DFT results

* a free-standing (101) film of 6 cation layers cut from tetragonal (P42/nmc) HfO2, indexed on a 3.6 × 3.6 × 5.2 Å cell, bare, doped with 1 Zr for Hf per 45 Å² cell, dopants in the outermost cation layer: one-shot HSE06 on r2SCAN+rVV10 orbitals and geometries (remark: the same calculation in r2SCAN+rVV10 missed its lab check; the doped film is only metastable; the doped film is only metastable with the dopants in the middle) segregation energy from the film's middle (negative if favorable) -0.095 eV per Zr